DFT results

MnCa₂Br₆ (space group R-3, #148) / rev-vdW-DF2 / Voigt–Reuss–Hill shear modulus 9.22 GPa / Young's modulus (Voigt–Reuss–Hill average) 23.45 GPa / C11 43.86 GPa / C12 12.44 GPa / C13 8.28 GPa / C33 20.23 GPa
BeCd₅S₃Se₃ (space group P3m1, #156) / DFT-r2SCAN / theoretical Eg (direct) 1.227 eV
InKAs (space group C2/m, #12) / MACE-MPA-0 (machine-learned potential) / incompressibility 24 GPa
RbCd2Zn2As3 (space group P-4m2), on the lattice of RbMg2Zn2As3 / DFT-HSE06 / theoretical band gap 1.07 eV
PdRh₂Sr₂ (space group Immm, #71) / PET-OMat-S (machine-learned potential) / Voigt–Reuss–Hill shear modulus 27.88 GPa / Young's modulus (Voigt–Reuss–Hill average) 74.02 GPa / Poisson's ratio (Hill) 0.328 / polycrystalline P-wave velocity 3.956 km s⁻¹ / S-wave velocity of the polycrystalline material 2.003 km s⁻¹ / ΘD (elastic) 234.0 K
Al₂BaB₂O₇ (space group Cmcm, #63) / DFT-HSE06 / calculated density 3.755 g cm⁻³ / average nearest-neighbor distance ⟨dNN⟩ 1.609 Å / lattice constant a 11.75 Å / lattice constant b 8.624 Å / lattice parameter c 5.674 Å / avg. NN distance at the Al site (4 neighbors) 1.768 Å
Pb4HgTe5 (space group I4/mmm) / DFT-HSE06 (remark: doubtful: the average over energy may be far from the value at the Fermi level itself, and can even change the other way) / DOS within ~0.2 eV of EF 0.090 states/eV per atom
Ge₆Se₅Te (space group C2/m, #12), -1% isotropic strain within the (010) plane / MACE-MPA-0 (machine-learned potential) / E(ε) − E(0) 0.850 meV atom⁻¹ / direction-averaged in-plane stress σip (positive for tension) -0.587 GPa
Lu3CuO6 (space group P-1), +1.5% uniaxial strain along [010] / MACE-MPA-0 (machine-learned potential) / E(ε) − E(0) 2.303 meV atom⁻¹ / uniaxial tensile stress (negative in compression) 3.996 GPa
Nb₁₀Ta (space group C2/m, #12), under 15 GPa / DFT-r2SCAN / lattice constant a 16.44 Å / lattice constant b 3.218 Å / lattice parameter c 7.188 Å / calculated density 10.04 g cm⁻³ / average nearest-neighbor distance ⟨dNN⟩ 2.780 Å / shortest Nb nearest-neighbour distance 2.772 Å
B6As5Sb (space group Cm), -1% biaxial strain in the (001) plane / GLLB-SC / harmonic mean of the directional hole effective masses 0.239 m_e
ordered ScAs₀.₇₅P₀.₂₅ (space group Pm-3m, #221) / PET-OMat-S (machine-learned potential) / Voigt–Reuss–Hill shear modulus 52.79 GPa / Young's modulus (Voigt–Reuss–Hill average) 131.1 GPa / C11 191.8 GPa / C12 31.11 GPa / C44 39.61 GPa / Poisson's ratio (Hill) 0.242
Zn₅Cd₂S₇ (space group R3m, #160) / Stillinger-Weber (force field) / lowest optical-branch frequency at the BZ center (negative for an imaginary mode) 36.23 1/cm
C₆H₄ClNO₂ (space group P-1, #2), under 1.5 GPa / HISS / theoretical band gap 4.78 eV
GaZn₂LiS₄ (space group I-42m, #121), -1.6% isotropic strain within the (100) plane / DFT-PBEsol / atomic volume 19.0 A^3/atom
Ga3Al3As2Sb4 (space group P3m1) / PET-OMAD-S (machine-learned potential) / Voigt–Reuss–Hill shear modulus 28.94 GPa / Young's modulus (Voigt–Reuss–Hill average) 73.54 GPa / C11 92.64 GPa / C12 37.17 GPa / C13 26.89 GPa / C33 114.7 GPa